DFT results

We ran GGA-PBEsol on MgNi2Ge in Fm-3m and found that its density is 7.18 g/cm³, its energy above competing phases is 105 meV/atom and its states at Fermi level is 0.52 per eV per atom.